Simulation summary

r²SCAN predicts that Ta4WC5 [R-3m] (+1.5% biaxial strain in the (0001) plane) has a volume per atom of 11.2 Å3/atom.
GGA-PBEsol predicts that Na3CaYSe4 [P-43m] has a volume per atom of 30.3 Å3/atom.
rev-vdW-DF2 predicts that ZrSSe [P3m1] has a volume per atom of 23.8 Å3/atom.
GFN1-xTB (tight binding) predicts that In5GaN6 [P3m1] (+1% uniaxial strain along [0001]) has a volume per atom of 16.6 Å3/atom.
GGA-PBEsol gives BaPd2Sb2 [P4/mmm] (+1% biaxial strain in the (001) plane) a volume per atom of 25.0 Å3/atom.
WC predicts that rock-salt HfC has a volume per atom of 12.3 Å3/atom.
CHGNet 0.3.0+D3(BJ) (machine-learned potential) gives Ga3Al2As3Sb2 [I-4m2] (at 1.5 GPa) a volume per atom of 24.0 Å3/atom.
GGA-PBE gives Sn3SiGe4 [Amm2] (-0.8% uniaxial strain along [001]) a volume per atom of 28.0 Å3/atom.
r2SCAN+rVV10 predicts that Mg3GaAlO6 [R3m] has a volume per atom of 10.7 Å3/atom.
MACE-MPA-0 (machine-learned potential) gives TaNb3C4 [Pmm2] a volume per atom of 13.1 Å3/atom.
GGA-PBEsol gives InAgO [Cmme] a volume per atom of 18.0 Å3/atom.
MACE-MPA-0 (machine-learned potential) gives Sr2LaRuO6 [R-3] (-3% biaxial strain in the (11-20) plane) a volume per atom of 14.6 Å3/atom.